{"compound": "Ba2CaPd3Bi4", "space_group": "P-4m2", "method": "r²SCAN+SOC", "density of electronic states g(E) within roughly 0.4 eV on either side of the Fermi level [states/eV per atom]": 0.437}
{"compound": "Pt2B", "space_group": "Fddd", "method": "MS1", "density of electronic states g(E) within roughly 0.4 eV on either side of the Fermi level [states/eV per atom]": 0.302}
{"compound": "Ti8Si2CN3", "space_group": "Cm", "method": "PBEsol", "density of electronic states g(E) within roughly 0.4 eV on either side of the Fermi level [states/eV per atom]": 0.491, "mixing energy relative to Ti4SiN2 and Ti4SiC2 in the Cmcm structure [meV atom⁻¹]": -6.737}
{"compound": "MoCo8", "space_group": "I4/mmm", "method": "r²SCAN+rVV10", "density of electronic states g(E) within roughly 0.4 eV on either side of the Fermi level [states/eV per atom]": 1.001, "spin polarization near the Fermi level [%]": -28.22, "largest local magnetic moment (spin contribution) [Bohr magnetons]": 1.804}
{"compound": "Ca2Pt4GaSi3", "space_group": "C222", "system": "As substitutional on Si (5-fold site), 1 in 9", "method": "PBEsol", "density of electronic states g(E) within roughly 0.4 eV on either side of the Fermi level [states/eV per atom]": 0.414}
{"compound": "MgRh2", "space_group": "P63/mmc", "method": "PBEsol", "density of electronic states g(E) within roughly 0.4 eV on either side of the Fermi level [states/eV per atom]": 0.808, "G_VRH [GPa]": 59.18, "Young's modulus (Voigt–Reuss–Hill average) [GPa]": 159.3, "C11 [GPa]": 288.6, "C12 [GPa]": 130.2, "C13 [GPa]": 106.7}
{"compound": "SnPtS2Te2", "space_group": "P3m1", "system": "Br substitutional on S (site 1 of 2), 1 in 8", "method": "r²SCAN+rVV10", "density of electronic states g(E) within roughly 0.4 eV on either side of the Fermi level [states/eV per atom]": 0.336}
{"compound": "Ti9Zn3CN2", "space_group": "P-3m1", "method": "HSE06", "density of electronic states g(E) within roughly 0.4 eV on either side of the Fermi level [states/eV per atom]": 0.457}
{"compound": "Sc3ZrSb2", "space_group": "P-4m2", "method": "vdW-DF3-opt2", "density of electronic states g(E) within roughly 0.4 eV on either side of the Fermi level [states/eV per atom]": 0.884}
{"compound": "Sr3La3ScSe8", "space_group": "R-3m", "system": "neutral Sr vacancy, 30-atom cell", "method": "PBEsol", "density of electronic states g(E) within roughly 0.4 eV on either side of the Fermi level [states/eV per atom]": 0.274}
{"compound": "HfTi5N5", "space_group": "C2/m", "system": "Zr substituting for Hf, 1 in 4", "method": "GAM", "density of electronic states g(E) within roughly 0.4 eV on either side of the Fermi level [states/eV per atom]": 0.487}
{"compound": "B20 PtAl", "space_group": "P213", "system": "V substituting for Al, 1 in 32", "method": "MS-PBEl", "density of electronic states g(E) within roughly 0.4 eV on either side of the Fermi level [states/eV per atom]": 0.187}
{"compound": "Sc4Ru3In", "space_group": "P4/mmm", "system": "neutral In vacancy defect, 32-atom cell", "method": "HSE06", "density of electronic states g(E) within roughly 0.4 eV on either side of the Fermi level [states/eV per atom]": 0.448}
{"compound": "BaMg2AgGe", "space_group": "I4mm", "system": "Sn substitutional on Ge, 1 in 5", "method": "TM", "density of electronic states g(E) within roughly 0.4 eV on either side of the Fermi level [states/eV per atom]": 0.466}
{"compound": "HfRhPtAl", "space_group": "I-4m2", "system": "Sc substitutional on Hf, 1 in 8", "method": "r²SCAN", "density of electronic states g(E) within roughly 0.4 eV on either side of the Fermi level [states/eV per atom]": 0.300}
{"compound": "BaMg6Ag2", "space_group": "P4/mmm", "system": "neutral antisite Mg on the Ag sublattice, 36-atom cell", "method": "r²SCAN+SOC", "density of electronic states g(E) within roughly 0.4 eV on either side of the Fermi level [states/eV per atom]": 0.478}